With harmonic transition-state theory on optB88-vdW//rev-vdW-DF2, we obtain for RuH<sub>2</sub>(PF<sub>3</sub>)<sub>3</sub>(ads) → RuH<sub>2</sub>(PF<sub>3</sub>)<sub>2</sub>(ads) + PF<sub>3</sub>(ads) on Ru(0001) (remark: the same calculation in rev-vdW-DF2 missed its lab check on barriers; a ligand is bound by another atom than usual; an earlier saddle may be higher) a common logarithm of the rate constant of the back reaction in s⁻¹ per site, at 300 °C and unit coverages of 8.4.
With HSE06 on r2SCAN+rVV10 geometries, we obtain for rock salt Zn0.67Mg0.33O with uncompensated vacancies on 2.08% of the O sites (no applied stress, one SQS realization with cell contents Zn<sub>32</sub>Mg<sub>16</sub>O<sub>47</sub>) (remark: not checked against measurements) an E<sub>VBM</sub> − E<sub>VBM</sub>(wurtzite), aligned at the anions of 1.30 eV and a conduction band edge position relative to the wurtzite conduction band edge, aligned at the anions of 0.78 eV.
With r2SCAN ΔSCF, we obtain for the Si<sub>Hf</sub>-N<sub>O</sub> associate in monoclinic HfO<sub>2</sub> (charge -1, on the O site with 4 Hf at 2.14 to 2.25 Å, atom: Hf with 6 O at 2.07 to 2.27 Å and 1 N at 2.30 Å, 2.3 Å from the defect) (remark: such values missed their lab check, which had only other elements; the frozen core may make Hf's shifts 10 to 20% too large) an E<sub>B</sub>(Hf 4f) − E<sub>B</sub>(Hf 4f, perfect crystal) of -0.41 eV, a Hf 4f BE shift due to initial-state effects, relative to the perfect lattice of -0.35 eV and a core-hole screening component of the hafnium 4f XPS chemical shift vs. the defect-free crystal of -0.06 eV.
Calculations on an O vacancy with added SH near the interface of amorphous Al2O3 on amorphous InGaZnO4 (0.6 Å into the amorphous Al2O3 from interface 1) with r2SCAN meta-GGA (remark: one site in one model; the glass itself may hold the carrier; the passivant doesn't stay bonded at the defect; includes a wider rearrangement of the stack; the same calculation in HSE06 missed its lab check) yield a thermodynamic charge-state transition energy (+3/+1) measured from the valence band top of amorphous InGaZnO<sub>4</sub> of 0.87 eV.